DFT results

| formula | symmetry | system | theory | remark | result |
|---|---|---|---|---|---|
| GaAl5P4As2 | P3m1 | neutral Ga-on-P antisite (site 1 of 4), 36-atom cell | PBEsol | doubtful: the moment doesn't fit the electron count, so bands are partly filled on this k-mesh | net spin moment of the cell 1.75 μB; largest spin moment on one atom 0.278 μB |
| FeCl4 | Cmmm | - | r2SCAN+rVV10 | - | largest spin moment on one atom 3.372 μB |